Simulation summary

r2SCAN+rVV10 run on clean surface of amorphous Al₂O₃, reaction Al* + CH3OH(g) → Al(OCH3)* + H* (on O) at a top Al atom (originally bonded to 3 O), A = 1.11 nm² per surface cell (remark: not checked against measurements; one patch of a glass that a learned potential made) finished: reaction energy of ligand uptake = -1.97 eV